Interstitial Ta in alpha-Al2O3 (R-3c) (net spin 0 μB at charge +3 and 1 μB at charge +2, in a metastable form at charge +2) was studied in r2SCAN (remark: one charge is never the lowest (negative U); it has rearranged away from the named sites), where its mass-weighted displacement ΔQ between the charge states (+3/+2) equals 1.55 amu^½ Å and its largest displacement of an atom between the charge states (+3/+2) equals 0.12 Å. Within r2SCAN, a Ga atom (bonded to 5 O; 3.27 Å from the defect) at interstitial H (charge +1; as a hydroxyl; nearest metals Ga at 2.5 Å, In at 2.9 Å, In at 2.9 Å, Ga at 3.0 Å and Ga at 3.2 Å) in amorphous indium-gallium oxide (1:2 In:Ga) (remark: not checked against measurements; a learned potential made the glass; the structure isn't a minimum in HSE06; without the cell's charged background, about 0.2 eV higher per unit of positive charge; with the core hole its sign may differ) is found to have an initial-state Ga 1s binding-energy shift (relative to its element's mean in the defect-free film) of -0.10 eV and an initial-state Ga 1s binding-energy shift (relative to the same atom without the defect) of 0.35 eV. Within r2SCAN, V_Y in cubic Y2O3 (Y site with 6 O ligands, mean bond length 2.28 Å, net spin moment 1 μB when the charge is -2 and 0 μB when it is -3) (remark: one charge is never the lowest (negative U); such barriers missed their lab check, and real ones can be far lower) is found to have a classical capture barrier from the configuration-coordinate curves (electron capture at charge -2) of 1.51 eV. Within r2SCAN+rVV10, CF4 on unpassivated InP(110) (0.68 intact molecules per nm²) is found to have a shortest nonbonded distance from adsorbate F to surface In of 2.84 Å and a largest change in C-F bond length on adsorption of 0.018 Å. The Be_i-B_Ga associate in GaN (most stable geometry for each charge state) was studied in r2SCAN (remark: not checked against measurements), where its lowest principal value of the elastic dipole (positive if it expands the crystal) (charge +2, Fermi level at the valence band top) equals -10.7 eV, its middle principal value of the elastic dipole (positive if it expands the crystal) (charge +2, Fermi level at the valence band top) equals -2.5 eV and its highest principal value of the elastic dipole (positive if it expands the crystal) (charge +2, Fermi level at the valence band top) equals 8.8 eV. Within B3LYP-D4/C-PCM with no outer waters, [Pd(C2O4)(OH)(H2O)]⁻ dissolved in water (square planar, singlet, ligand bound by 2 carboxyl O; ligand, in any protonation state: oxalate) is found to have a shortest bond length from Pd to the ligand's carboxyl O of 2.010 Å, a longest bond length from Pd to the ligand's carboxyl O of 2.048 Å, a bond length from Pd to hydroxide of 1.982 Å and a bond length from Pd to water of 2.094 Å. the surface reaction cyclo[C(CH2CH3)CH2CH2CHCH]* → EtCpH* + H* over the (100) facet of Ir (EtCpH: 1-ethylcyclopentadiene) was studied in harmonic transition-state theory on r2SCAN+rVV10//rev-vdW-DF2 (remark: the same calculation in rev-vdW-DF2 missed its lab check on barriers), where its log10 of the forward rate constant in s⁻¹ (200 °C) equals 13.0, its log10 of the forward rate constant in s⁻¹ (300 °C) equals 13.1, its log10 of the forward rate constant in s⁻¹ (400 °C) equals 13.1 and its log10 of the backward rate constant in s⁻¹ (300 °C, per site at unit coverages) equals 3.8. Within r2SCAN, ZnSe (F-43m) with 6.25% of the Zn atoms replaced by In (1.4×10²¹ cm⁻³) (periodically repeated neutral dopants, lattice constants fixed at the undoped r2SCAN values) (remark: not checked against measurements) is found to have a mean linear lattice strain if the cell were freed of 0.940 %, a linear lattice strain per dopant density of 6.84 Å³ and a calculated change in the band gap from the dopants' lattice strain alone of -0.121 eV. Within r2SCAN, one impact of a neutral 50 eV Ar atom on initially bare Si(100), with buckled dimers (p(2×2)), after adding 10.2 Cl per nm² (incident along the normal, aimed at a point 0.1 Å from the middle of the widest gap between the top atoms, on a line that passes 0.29 Å from Cl 1.1 Å below the top and 0.60 Å from Si 3.0 Å below the top, slab at 0 K, at the moment of the greatest force on the projectile) (remark: not checked against measurements; one trajectory, not a mean) is found to have a potential energy (relative to the slab at rest and the projectile far away) of 25.44 eV. The S_O-Mg_Si associate in low quartz (SiO2) (most stable geometry for each charge state) was studied in r2SCAN (remark: the supercell may bias an open shell's anisotropy; not checked against measurements), where its slope of the formation energy with tensile biaxial strain in the (001) plane (charge -1, Fermi level at the valence band top) equals -139 meV/%, its slope of the formation energy with tensile strain under uniaxial stress along [100] (charge -1, Fermi level at the valence band top, minimum over orientations) equals -100 meV/% and its slope of the formation energy with tensile strain under uniaxial stress along [100] (charge -1, Fermi level at the valence band top, maximum over orientations) equals 11 meV/%. Within HSE06 ΔSCF on r2SCAN+rVV10 geometries, a Cl atom (in Cl2Hf; bonded to Hf, and to Hf of the surface) of the adsorbed product of the step O-H* + O-HfCl3* → (O)2HfCl2* + HCl (earlier: HfCl4 binds at O-H and loses Cl as HCl) on a-HfO2 functionalized with OH at 6.7 groups/nm² (coverage 0.84 × 10¹⁴ cm⁻²) (remark: not checked against measurements; one small patch, and a learned potential made the glass; the product may have lower forms) is found to have a core-level Cl 2p3/2 binding-energy shift (relative to Cl bonded to Hf in gaseous HfCl4) of -2.96 eV. Within r2SCAN-D4/SMD//B3LYP-D4 with no outer waters and a literature proton hydration energy, the aqueous [WO2F2(OH)(H2O)]⁻/[WOF2(OH)3]²⁻ couple (remark: the same calculation in ωB97M-V/SMD missed its lab check; the method's mean absolute error on like measurements is 0.26 V) is found to have a standard reduction potential vs SHE of -1.52 V. A C atom (bonded to H and 2 C; one of 3 alike) of intact adsorbed benzaldehyde on clean Cu(111) (coverage 1.14 × 10¹⁴ cm⁻²) was studied in r2SCAN ΔSCF on r2SCAN+rVV10 geometries (remark: not checked against measurements), where its core-level C 1s binding-energy shift (relative to C bonded to H and 2 C in gaseous benzaldehyde, a mean over 3 such atoms, after adding the adsorbate-free surface's work function) equals -1.58 eV, its initial-state part of the C 1s shift (relative to C bonded to H and 2 C in gaseous benzaldehyde, a mean over 3 such atoms, after adding the adsorbate-free surface's work function) equals 1.57 eV and its final-state (screening) part of the C 1s shift (relative to C bonded to H and 2 C in gaseous benzaldehyde, a mean over 3 such atoms, after adding the adsorbate-free surface's work function) equals -3.15 eV. Pt_Zr in TiZrPb2O6 (R3m, no. 160) was studied in r2SCAN with HSE06 band edges (remark: may be too deep; such peaks were too low in GaN), where its emission peak if radiative (hole capture at charge -4) equals 1.17 eV. Within harmonic transition-state theory on rev-vdW-DF2, BH3* + F* → BH2* + HF* over Ru(0001) at an F precoverage of 11.8 per nm² (lateral cell area: 1.02 nm²) (remark: this method missed its lab check on clean surfaces' barriers; an adsorbed state may be short-lived; only an estimate, as no saddle converged) is found to have a log10 of the backward rate constant in s⁻¹ (300 °C, per site at unit coverages) of -7.2. neutral Ge–O bond hydrolysis in GeH(SiH3)2–OH (SiGe cluster model) in water (associative mechanism, in pure water, 3 extra water molecules treated explicitly) was studied in r2SCAN-D4/SMD//B3LYP-D4 (remark: this method missed its lab check), where its Gibbs energy of the reactant complex relative to the separated reactants (25 °C) equals 11.5 kJ/mol, its Gibbs energy of the intermediate relative to the separated reactants (adduct, 25 °C) equals 93.3 kJ/mol and its Gibbs energy of the product complex relative to the separated reactants (25 °C) equals 13.9 kJ/mol. Within PBE0-D3(BJ)/SMD//B3LYP-D4, Si-O bond cleavage in Si(OH)3-OH by HF2⁻ in aqueous solution (extra explicit waters: 4, etchant: 1 M, mechanism: associative) (remark: this method missed its lab check) is found to have a Gibbs energy of the reactant complex relative to the separated reactants (25 °C) of 1.4 kJ/mol, a Gibbs energy of the first transition state relative to the separated reactants (Si-F forms and H transfer, 25 °C) of 51.3 kJ/mol, a Gibbs energy of the first intermediate relative to the separated reactants (adduct, 25 °C) of 31.3 kJ/mol, a Gibbs energy of the second intermediate relative to the separated reactants (adduct, 25 °C) of 23.5 kJ/mol, a Gibbs energy of the third transition state relative to the separated reactants (Si-O breaks, 25 °C) of 27.8 kJ/mol and a Gibbs energy of the product complex relative to the separated reactants (25 °C) of -10.8 kJ/mol. An In atom (bonded to 5 O; 3.54 Å from the defect) at an O vacancy with one H 4.0 Å away (charge -1; as H on metal; the missing O was bonded to 1 In, 1 Ga and 1 Zn; the metals nearest to the vacant site are Ga at 1.4 Å, In at 1.7 Å, Zn at 2.2 Å, Zn at 3.3 Å and In at 3.5 Å) in amorphous InGaZnO4 was studied in HSE06 on r2SCAN geometries (remark: such values missed their lab check, which had only other elements; a learned potential made the glass; metals trap two of the electrons, and in HSE06 such forms are almost never as stable as charge +1), where its quadrupole coupling C_Q of ¹¹⁵In equals -198 MHz. orthorhombic ZrO2 (space group Pbca, antipolar) (in-plane lattice fixed to the polar phase's (011) plane at -2% biaxial strain, most stable orientation of this phase) was studied in r2SCAN+rVV10 (remark: not checked against measurements), where its energy relative to the polar Pca21 film equals -18.2 meV per formula unit. Within RPBE on r2SCAN+rVV10 geometries, a shorted capacitor of wurtzite AlN (0001) between Pt(111) electrodes (8 cation planes thick, fcc Pt strained to fit the film, single domain, with 1/3 F added for each outermost cation at its top interface, polarized away from the top interface) (remark: not checked against measurements; an interface reacted; an electrode reconstructed in the reference capacitor) is found to have a shift of the top interface's electron barrier from the stoichiometric interface's of -0.39 eV. Within LC-ωPBE-D3(BJ)/SMD//B3LYP-D4, the Si–O bond-breaking reaction between H2O and the organosilicate low-k model compound Si(CH3)(OH)2-OSiH3 in the aqueous phase (etchant at 1 mol/L, no additional explicit waters, associative path) (remark: this method missed its lab check) is found to have a Gibbs energy of the reactant complex relative to the separated reactants (25 °C) of 9.0 kJ/mol, a Gibbs energy of the first transition state relative to the separated reactants (Si-O forms, 25 °C) of 125.8 kJ/mol, a Gibbs energy of the intermediate relative to the separated reactants (adduct, 25 °C) of 118.7 kJ/mol, a Gibbs energy of the second transition state relative to the separated reactants (Si-O breaks and H transfer, 25 °C) of 153.4 kJ/mol and a Gibbs energy of the product complex relative to the separated reactants (25 °C) of 30.1 kJ/mol. Within PW6B95-D3(BJ)//ωB97X-D3(BJ), the reactant-side complex (gas-phase insertion, SnCl2 + GeH2 → Sn(GeH2Cl)Cl) (spin singlet) (remark: not checked against measurements) is found to have an enthalpy at 298 K relative to the separated reactants of -123.7 kJ/mol. An O atom (bonded to 3 In and 1 Ga; 3.51 Å from the defect) at an O vacancy holding one H (charge +1; as H on metal; the missing O was bonded to 1 In, 1 Ga and 1 Zn; nearest metals Ga at 1.7 Å, In at 2.3 Å, Zn at 2.4 Å, In at 3.3 Å and Zn at 3.3 Å) in amorphous In-Ga-Zn-O (In:Ga:Zn = 2:1:2) was studied in LAK on r2SCAN geometries (remark: such values missed their lab check; a learned potential made the glass), where its quadrupole coupling C_Q of ¹⁷O equals 2.56 MHz. Within PBEsol on r2SCAN+rVV10 geometries, a shorted capacitor of polar (Pca21) ZrO2 (001) between Mo(110) electrodes (8 cation planes thick, bcc Mo strained to fit the film, abrupt single-domain model, polarization counted from cubic fluorite, with 1/2 O added for each outermost cation at its top interface, polarized toward the top interface) (remark: not checked against measurements; includes any change in the interface's reconstruction) is found to have an energy change from the stoichiometric interface (relative to O2 at 0 K, uncorrected) of -4.17 eV per O added.